Computed values

At the DFT-r2SCAN level, Au on Hf's site in monoclinic HfO2 (P21/c) (charge -3) (remark: such values missed their lab check) shows an initial-state ΔEB(O 1s), defective minus perfect crystal, for a single atom 3.4 Å from the defect centre (lower signed value of 2 site types there) of -0.52 eV, a mean O 1s BE shift vs. defect-free bulk in the initial-state approximation (2 atoms 3.4 Å from the defect centre, higher-valued of 2 groups at this distance) of -0.43 eV, an O 1s initial-state CLS (binding-energy scale, perfect-crystal reference) of one atom at a distance of 3.8 Å from the defect centre of -0.73 eV and an O 1s initial-state CLS (binding-energy scale, perfect-crystal reference) of one atom at a distance of 3.9 Å from the defect centre of -0.38 eV.

At the HSE06 on r2SCAN geometries level, a Ga atom (neighbours O at 1.83, 1.84, 1.88 and 1.92 Å; nearest metal Ga at 3.10 Å; 4.45 Å from the defect) at an O vacancy holding one H (charge 0; as H on metal; the missing O was bonded to 2 Ga and 1 Zn; nearest metals Ga at 1.8 Å, Ga at 2.0 Å, Zn at 2.1 Å, Ga at 2.9 Å and Ga at 3.6 Å) in amorphous oxide with a metal composition of In:Ga:Zn = 1:4:1 (remark: a learned potential made the glass; it may ionize in a larger cell; this form is never the stable one in HSE06) shows a s-like net spin within the atom's PAW radius of 0.009 electrons, an atomic p spin population (PAW sphere) of 0.006 electrons and a local d spin magnetization in the PAW sphere of 0.001 electrons.